interstitial O at the Σ5 (310)[001] symmetric tilt grain boundary in θ-CuAl2, 1.1 solute atoms per nm² by r2SCAN meta-GGA (remark: may include another fault beside the boundary) -> shortest O-Al distance 1.91 Å, expansion normal to the boundary, relative to the clean one 0.05 Å